First-principles data

amorphous In-Ga-Zn oxide (In:Ga:Zn = 1:3:6), Zn atom (bonded to 4 O; 3.57 Å from the defect) at interstitial H (charge -1; as H on metal; nearest metals Zn at 1.6 Å, Zn at 1.9 Å, Zn at 2.7 Å, Ga at 2.9 Å and Zn at 3.3 Å); HSE06 on r2SCAN geometries (remark: such values missed their lab check; a learned potential made the glass; usually not the lowest form at this charge; includes a lasting rearrangement of the glass); quadrupole coupling C_Q of ⁶⁷Zn 34.9 MHz
reaction Ni(dmap)2* → Ni(CH3N(CH3)CH2C(CH3)O)(dmap)* + H* on Ni/Si-terminated NiSi(111) precovered with 3.9 I per nm², 1.54 nm² cell, dmap: 1-dimethylamino-2-propoxide; rev-vdW-DF2 (remark: the saddle has no imaginary mode on a rigid slab); C-H distance in the transition state (breaking bond) 2.59 Å; net Bader charge on the adsorbate in the transition state -1.71 e; zero-point correction to the forward barrier -0.24 eV
monoclinic ZrO2, Cr at the Zr position (CrZr), charge 0, spin 1, about C1 symmetry, nucleus: Zr with 7 O at 2.06 to 2.28 Å, 3.27 Å from the atom with the most spin; PBEsol on HSE06 geometries; net spin on the atom (in its Voronoi cell) 0.009 electrons
amorphous ternary oxide containing indium and gallium in a mole ratio of 1 to 5, O atom (bonded to 3 Ga; 3.85 Å from the defect) at interstitial H (charge -1; as a hydroxyl; nearest metals Ga at 2.3 Å, Ga at 2.7 Å, Ga at 2.7 Å, Ga at 2.7 Å and In at 2.8 Å); HSE06 on r2SCAN geometries (remark: such values missed their lab check; a learned potential made the glass; metals trap two of the electrons, and in HSE06 such forms are almost never as stable as charge +1; includes a lasting rearrangement of the glass); quadrupole coupling C_Q of ¹⁷O 4.60 MHz
2H-AlN, vacancy–C defect pair (VN–CN), charge 0, Cs symmetry, atom: the defect's C, with 4 Al as neighbours; r2SCAN; single-atom (Einstein) wavenumber (stiffest axis, with all other atoms held) 809 cm-1; single-atom (Einstein) wavenumber (middle axis, with all other atoms held) 776 cm-1; single-atom (Einstein) wavenumber (softest axis, with all other atoms held) 659 cm-1
N2O(ads) → NO(ads) + N(ads) on Ir(111) at a CH2CHCH2 precoverage of 2.9 nm⁻², 1.03 nm² of surface per periodic cell; RPBE//rev-vdW-DF2 (remark: the barrier may be far too high, as the path may not begin at the reactant's lowest pose); reverse activation barrier from the separately adsorbed products 1.92 eV; energy of the transition state relative to the gas-phase reactant 1.14 eV; energy of the transition state less that on the clean surface, both relative to the gas 0.55 eV
reaction NH3* + O* → NH2* + OH* on Al-terminated Ni2Al3(10-11); rev-vdW-DF2 (remark: not checked against measurements); reaction energy (each species adsorbed separately) -0.18 eV
β-Si3N4, vacancy–P defect pair (VN–PSi), N sublattice position coordinated by 3 Si atoms, mean separation 1.74 Å, total spin magnetization 1 μB (charge state -1), 0 μB (charge state -2); HISS (remark: one charge is never the lowest (negative U); other motions may carry the capture; the carrier changes its orbital on the way; such barriers missed their lab check, and real ones can be far lower); Marcus capture barrier (hole capture at charge -2) 1.80 eV
amorphous ternary oxide containing indium and zinc in a mole ratio of 1 to 1, O atom (bonded to 1 In and 3 Zn; 3.84 Å from the defect) at an O vacancy (charge +2; the missing O was bonded to 1 In and 3 Zn; nearest metals In at 1.9 Å, Zn at 2.2 Å, Zn at 2.6 Å, Zn at 3.0 Å and Zn at 3.3 Å); LAK on r2SCAN geometries (remark: such values missed their lab check; a learned potential made the glass; includes a lasting rearrangement of the glass; the sign means little, as η is near 1); quadrupole coupling C_Q of ¹⁷O 2.97 MHz
H-covered AlN(000-1), neutral Sb atom on N's site, H on three top atoms in four, 1.00 nm² cell; r2SCAN+rVV10 (remark: includes a rearrangement of the surface; its k-points omit Γ, so the gap may be too wide); highest occupied level of the slab (with Sb in the third atomic layer, relative to vacuum) -3.27 eV; lowest unoccupied level of the slab (with Sb in the third atomic layer, relative to vacuum) -0.87 eV; highest occupied level of the slab (with Sb in the fifth atomic layer, relative to vacuum) -2.66 eV; lowest unoccupied level of the slab (with Sb in the fifth atomic layer, relative to vacuum) -0.66 eV
shorted capacitor of wurtzite Al0.67Sc0.33N (0001) on Mo(110) and under Ti-ended TiN(111), 8 cation planes thick, ordered alloy with zigzag chains of the rarer cation, bcc Mo and rock-salt TiN strained to fit the film, abrupt single-domain model, at the bottom electrode; r2SCAN+rVV10 (remark: this method missed its lab check; the top electrode is strained by up to 5.6%; includes any change in the interface's bonding); change in the electron barrier on polarization switching (pointing away from the electrode minus toward it) -0.33 eV; effective screening length -0.013 Å
gaseous ZrCl3(NiPr2), name: trichloro(diisopropylamido)zirconium; binary-encounter-Bethe (BEB) theory on Hartree-Fock orbitals with an ωB97M-V threshold (remark: not checked against measurements); total electron-impact ionization cross section at 10 eV 0.171 Å²; total electron-impact ionization cross section at 12 eV 0.470 Å²; total electron-impact ionization cross section at 15 eV 2.71 Å²; total electron-impact ionization cross section at 20 eV 9.46 Å²; total electron-impact ionization cross section at 30 eV 19.2 Å²; total electron-impact ionization cross section at 50 eV 27.5 Å²
Ru in P6_3/mmc, ordered alloy with Si on 1 of 16 Ru sites, neutral Ru15Si supercell, space group P-6m2; r2SCAN (remark: good to about 1 Å³); volume change per Si atom (from the pure host) -1.0 Å³
monoclinic (P21/c) ZrO2 in which Ce takes 12.5% of the metal sites by successively filling neighbouring metal planes normal to the a axis of the polar structure, variable-cell relaxation to zero stress, Zr28Ce4O64 supercell; r2SCAN; mean static permittivity (at fixed strain) 21.8; lowest principal static permittivity (at fixed strain) 18.3; middle principal static permittivity (at fixed strain) 22.6; highest principal static permittivity (at fixed strain) 24.5
MgZnO2 in Pmc2_1, Mo at the Mg position (MoMg), ordered alloy; G0W0@r2SCAN + r2SCAN relaxation energies (remark: less sure for a partly filled d or f shell; an unsure finite-size correction; the host's gap may be too narrow; not converged with the cell's size; not checked against measurements); transition level above valence band (+4/+3) 0.92 eV
Hf at the coincidence interface of Mo(110) with N-terminated TiN(111), one solute atom per 0.98 nm², matched at 14:13 surface cells, rotated by 0.8°, TiN strained by 0.2% and -2.7%; r2SCAN (remark: not checked against measurements; an idealized interface, with no sites tried inside the TiN; the fracture surfaces are metastable); free-surface segregation energy from a substitutional site in bulk Mo (negative if bound) (solute on the Mo fracture surface) -0.95 eV
amorphous mixed oxide of indium, gallium and zinc in the atomic proportions 4:1:1, Ga atom (neighbours O at 1.82, 1.85, 1.88 and 1.90 Å; nearest metal Zn at 2.90 Å; 2.59 Å from the defect) at interstitial H (charge +1; as a hydroxyl; nearest metals Ga at 2.6 Å, In at 2.6 Å, In at 2.8 Å, In at 3.0 Å and In at 3.3 Å); HSE06 on r2SCAN geometries (remark: such values missed their lab check; a learned potential made the glass; the structure isn't a minimum in HSE06; includes a lasting rearrangement of the glass); quadrupole coupling C_Q of ⁷¹Ga 21.3 MHz; field-gradient asymmetry η 0.40
Al4Sb3As in P-43m, Mg interstitial (Mg_i), ordered alloy; HSE06 (remark: a lower state may be missing; the guest may have taken a host atom's site; spin-orbit coupling matters here, and is left out; this method missed its lab check); transition level above valence band (+2/0) 0.87 eV; transition level below conduction band (+2/0) 0.56 eV
wurtzite ZnO in P63mc, S on O's site next to a vacancy of Zn, in its lowest form at each charge; HSE06 (remark: not checked against measurements); change in formation energy at a hydrostatic volume change of -1.5% (charge 0) 55 meV; change in formation energy at a hydrostatic volume change of +1.5% (charge 0) -75 meV; change in formation energy at -2% biaxial strain in the (001) plane (charge 0) 123 meV; change in formation energy at +2% biaxial strain in the (001) plane (charge 0) -202 meV; change in formation energy at -1% strain under uniaxial stress along [100] in the most favourable orientation (charge 0) 13 meV; change in formation energy at +1% strain under uniaxial stress along [100] in the most favourable orientation (charge 0) -42 meV
wurtzite GaN with Ca on 4.17% of the cation sites and Sn on 4.17% of the cation sites, stress-free, one quasi-random Ga44Ca2Sn2N48 cell; HSE06 (remark: not checked against measurements); lattice constant a 3.221 Å; lattice constant c 5.221 Å
MgO in Fm-3m, Ti–B defect pair (TiMg–BMg), charge -1, spin 1, about Cs symmetry, nucleus: Ti with 6 O at 2.08 to 2.28 Å and 1 B at 2.17 Å, part of the defect and with the most spin; r2SCAN on HSE06 geometries (remark: transition-metal guests' couplings missed their lab check; the orbital term is left out, and may be large; in a test radical the isotropic part was over 25% off the all-electron value); axial ⁴⁷Ti hyperfine coupling b (A∥ = a + 2b) -5.11 MHz
bilayer of BiTeI (Te-Bi-I from the bottom) on BiTeI (I-Bi-Te from the bottom) sliding from AcB CbA to AcB AcB stacking, sites labeled bottom to top, uppercase for anions and lowercase for cations; optB86b-vdW (remark: not checked against measurements; sensitive to the choice of valence shells); interlayer binding energy (in AcB AcB stacking) 20.52 meV/Å²; sliding barrier (out of AcB AcB stacking) 45.09 meV per unit cell; sliding barrier per area (out of AcB AcB stacking) 2.763 meV/Å²; sliding barrier (out of AcB CbA stacking) 14.57 meV per unit cell; peak interlayer shear stress (out of AcB AcB stacking) 530 MPa
a free-standing (101) film of 5 cation layers cut from tetragonal (P42/nmc) HfO2, indexed on a 3.6 × 3.6 × 5.2 Å cell, with 1 HF taken up on each face per 45 Å² cell; r2SCAN+rVV10 (remark: not checked against measurements; the bare film is only metastable; sensitive to the arrangement of H); change in ionisation energy from the bare film (from the bulk band edge, mean of both faces) 0.19 eV
Mg3CdTe4 in P-43m, C at the Mg position (CMg), ordered alloy; DD-RSH-CAM; zero phonon line (electron capture at charge +1) 2.01 eV; relaxation energy (electron capture at charge +1) 0.37 eV; mean phonon energy (electron capture at charge +1) 22 meV; lower bound on the Huang Rhys factor (electron capture at charge +1) 16.7; classical barrier to nonradiative capture (electron capture at charge +1) 1.84 eV; emission peak if radiative (electron capture at charge +1) 1.64 eV